First-principles data

monoclinic NbO₈ScTaY (space group #5) by WC (remark: doubtful: it includes the strain energy of another functional's geometry) => energy of formation -3.22 eV/atom
hexagonal C₆Hf₅Sn (space group #189) by SCAN (remark: doubtful: it includes the strain energy of another functional's geometry) => energy of formation -0.48 eV/atom
HfMoN2 (space group Pnnm), (100) surface, 7.5 Å film by DFT (LDA) => density of states within about 0.2 eV of the Fermi level 0.700 states/eV per atom
Cd2Zn2SeTe3 (space group R3m), (11-20) surface, 4.4 Å film by DFT-PBE => electron affinity 3.48 eV
2H-lanthanum dibromide (space group #194), Sc-on-La substitution, sublattice concentration 1/8 by optB88-vdW (remark: doubtful) => density of states within about 0.4 eV of the Fermi level 0.843 states/eV per atom
Sn2Ge2S4TeSe3, sheet by DFT-PBEsol (remark: doubtful: it includes the strain energy of another functional's geometry) => energy of formation -0.23 eV/atom
tetragonal AlIMg₂N₂ (space group #119), neutral I vacancy defect, 30-atom supercell by DFT (r2SCAN) => mean outward shift of the defect site's first shell of neighbours -0.237 Å, largest shift of a host atom 0.238 Å
monoclinic Ge₅Si₇ (space group #8) by DFT (LDA) => shear modulus (Hill average) 62.83 GPa, Young's modulus (Hill average) 152.1 GPa
tetragonal Ge₂Ru₂Th (space group #139), Sn-on-Ge substitution, sublattice concentration 1/10 by DFT (r2SCAN) => lattice constant a 4.309 Å, lattice constant c 9.999 Å, mean distance from the doped site to its 5 nearest neighbours 2.607 Å, change in volume per atom 1.848 %
orthorhombic barium metatantalate (BaTa₂O₆) (space group #55), (100) surface plane, 12.2 Å thick by DFT-PBE => electron affinity 3.16 eV
trigonal AgInSn(11-20) slab (space group #156), 8.5 Å thick by DFT-PBE => density of states within about 0.2 eV of the Fermi level 0.519 states/eV per atom
orthorhombic CrCuF₄(100) slab (space group #65), 13.5 Å thick by DFT-PBE (remark: doubtful) => spin polarisation near the Fermi level 60.64 %
trigonal GaSSeTl (space group #156), two-dimensional structure, 1 ML by DFT (LDA) (remark: doubtful) => ionization energy 5.02 eV
orthorhombic CHf₄N₂ (space group #67), neutral N vacancy defect (site 2 of 2), 28-atom supercell by DFT (r2SCAN) => density of states within about 0.4 eV of the Fermi level 0.446 states/eV per atom
trigonal K₂PPb₂Sb(11-20) slab (space group #156), 8.9 Å thick by DFT-PBE => electron affinity 3.16 eV
Mo₃Se₈Ta, Sb-on-Mo substitution (site 2 of 3) in a sheet, sublattice concentration 1/9 by DFT-PBEsol => density of states within about 0.4 eV of the Fermi level 0.337 states/eV per atom
orthorhombic GeO₁₆Si₃Sn₄ (space group #71) by rigid-ion Morse (force field) => volume 10.2 Å³/atom
Na2Bi2S3O (space group Imm2) by mBJ => hole mass (harmonic mean over directions) 0.390 m_e
ilmenite cadmium metastannate(11-20) slab, 8.2 Å thick by r2SCAN+D3(BJ) => electron affinity 5.36 eV
monoclinic PtS₂Se₂Sn (space group #6) by PBE+D3(BJ) => lowest optical phonon at the zone centre (negative if imaginary) 91.71 cm⁻¹
hexagonal tantalum ditelluride (TaTe₂) (space group #194), two-dimensional structure, 3L by PBE+D3(BJ) => density of states within about 0.2 eV of the Fermi level 0.828 states/eV per atom
InAlSe3 (space group R32) by DFT-PBE => density 5.276 g/cm³, mean distance to the nearest neighbour 2.623 Å, lattice constant a 6.756 Å, lattice constant c 18.09 Å, mean distance from In to its 6 nearest neighbours 2.784 Å
α-quartz silica, B-on-Si substitution, sublattice concentration 1/9 by DFT (r2SCAN) => net spin moment of the cell 1 μB, largest spin moment on one atom 0.230 μB
trigonal C₆PbSi₅(10-10) slab (space group #157), 14.4 Å thick by DFT-PBEsol => ionization energy 6.08 eV
R-phase bismuth ferrite by WC (remark: not the ground state) => density of states within about 0.4 eV of the Fermi level 0.521 states/eV per atom, spin polarisation near the Fermi level -48.33 %, largest spin moment on one atom 3.171 μB; vs expt.: ordered moment 3.75 μB (R3c, for Fe)
monoclinic Pb₆S₃Se₅Sn₂ (space group #6) by PET-OMat-S (machine-learned potential) => volume 28.5 Å³/atom
Hg2As3I (space group C2/c) by DFT-PBEsol => bulk modulus 43 GPa
CdZnF4 (space group Cmmm), (010) surface, 14.0 Å film by DFT-PBEsol => mean distance to the nearest neighbour 2.067 Å, distance between the film's outermost nuclei 13.21 Å, shortest distance between two atoms 1.961 Å
magnesium oxide (MgO), neutral O vacancy defect, 54-site supercell, μ_Mg at the Mg-rich limit by PET-MAD-S 1.6 (machine-learned potential) => defect formation energy 1.92 eV
orthorhombic N₂VW (space group #44) by DFT (r2SCAN) => density of states within about 0.2 eV of the Fermi level 0.517 states/eV per atom, mean Fermi velocity 3.924 10⁵ m/s
BiSbTe3 (space group P2/m) by r2SCAN+D4 => mean electron mass 0.12 m_e
monoclinic ordered Mg₀.₈Zn₀.₂S(100) slab (space group #12), 10.6 Å thick by DFT-PBE => mean distance to the nearest neighbour 2.406 Å, distance between the film's outermost nuclei 10.06 Å, shortest distance between two atoms 2.260 Å